| crystal | space group | case | theory | remark | energy of substitution [eV] |
|---|---|---|---|---|---|
| SnSi$_{5}$Ge$_{6}$ | Pmm2, orthorhombic | Sb on the Ge site (site 4 of 4), substitution level 1/12 | PBEsol | doubtful | 0.77 |
| TaZr$_{2}$HfS$_{8}$ | - | Sc on the Zr site (site 1 of 2) in a sheet, substitution level 1/4 | r²SCAN | - | -0.66 |
| ScGe2SbTe5 | P3m1 | Pb substituting for Sb, 1 in 4 | rev-vdW-DF2 | doubtful | -0.33 |
| Sn5C3 | P-43m | Ga substituting for Sn (4-fold site), 1 in 20 | PBE | - | -0.61 |
| Sn$_{3}$Ge$_{3}$N$_{8}$ | R3, rhombohedral | O on the N site (next to 3 Sn), substitution level 1/16 | r²SCAN | doubtful: it includes the strain energy of another functional's geometry | -1.80 |
| orthorhombic SiS$_{2}$ | - | Al on the Si site, substitution level 1/16 | PBE+D3(BJ) | - | 0.35 |
| Cd$_{2}$BaCTe | P3m1, trigonal | Br on the Te site, substitution level 1/6 | PBE+D3 | doubtful: it includes the strain energy of another functional's geometry | -0.68 |
| SnTiS$_{3}$Se | P3m1, trigonal | In on the Ti site (next to 3 S and 3 Se), substitution level 1/6 | optB86b-vdW | doubtful: it includes the strain energy of another functional's geometry | 3.00 |
| Al$_{2}$GaF$_{9}$ | Cmmm, orthorhombic | S on the F site (site 4 of 4), substitution level 1/18 | PBEsol | - | 6.87 |
| AlB5N6 | R3 | O substituting for N (site 1 of 4), 1 in 24 | PBEsol | - | 1.27 |
| Sn$_{3}$SiGe$_{4}$ | Cm, monoclinic | In on the Sn site (site 1 of 3), substitution level 1/12 | PBE | - | 0.31 |
| Os$_{2}$CsO$_{6}$ | I4$_{1}$/amd, tetragonal | Cl on the O site, substitution level 1/24 | MACE-MPA-0 (machine-learned potential) | - | 0.99 |
| 6H-SiC | P6$_{3}$mc, hexagonal | B on the C site (site 3 of 3), substitution level 1/24 | PW91 | doubtful: it includes the strain energy of another functional's geometry | 2.06 |
| hcp Au | - | substitutional In atom, substitution level 1/36 | PET-MAD-S 1.6 (machine-learned potential) | - | -0.51 |
| ZnMgO$_{2}$ | P4/mmm, tetragonal | Sb on the Mg site, substitution level 1/8 | PET-OMat-S (machine-learned potential) | - | 6.45 |
| Sn$_{2}$S$_{3}$Se | P3m1, trigonal | Ga on the Sn site (site 4 of 4), substitution level 1/12 | PBE+D3(BJ) | - | 0.89 |
| MoTiS$_{2}$Te$_{2}$ | P$\bar{6}$m2, hexagonal | Br on the S site, substitution level 1/8 | SevenNet-0 (machine-learned potential) | doubtful: it includes the strain energy of another functional's geometry | 0.53 |
| BaAl4 | I4/mmm | Rb substituting for Ba, 1 in 5 | PBEsol | - | 1.76 |
| β-Ga2O3 | C2/m | N substituting for O (site 1 of 3), 1 in 18 | r2SCAN+D3(BJ) | doubtful: it includes the strain energy of another functional's geometry | 4.33 |
| GaInSc$_{2}$O$_{6}$ | R3, rhombohedral | Cd on the Ga site, substitution level 1/4 | LDA | doubtful: it includes the strain energy of another functional's geometry | 4.25 |
| Pt$_{2}$SrBaAs$_{2}$ | P$\bar{3}$m1, trigonal | K on the Ba site, substitution level 1/4 | PBEsol | - | 1.76 |
| Ge11Si | P1 | Sb substituting for Ge (site 3 of 11), 1 in 22 | PBE | doubtful: it includes the strain energy of another functional's geometry | 0.38 |
| Mn$_{2}$CoFe$_{2}$ | I4mm, tetragonal | Pt on the Mn site (8-fold site), substitution level 1/10 | PBEsol | - | -0.05 |
| Nb$_{5}$C$_{2}$N$_{3}$ | P$\bar{6}$m2, hexagonal | Cl on the C site, substitution level 1/8 | PET-MAD-S 1.6 (machine-learned potential) | - | 0.45 |